First-principles data

V_O near the a-HfO$_{2}$/a-In$_{2}$O$_{3}$ interface, 3.2 Å from interface 1 in a-HfO$_{2}$, coordinated by 3 Hf / TASK (remark: one site in one model; shallow levels aren't counted; the defect moves or rebonds away from this site; a nearby site is lower; a lower state of another sort isn't counted; a lower structure may be missing) / stable charge state q for any E$_{F}$ in the a-In$_{2}$O$_{3}$ gap: 2 e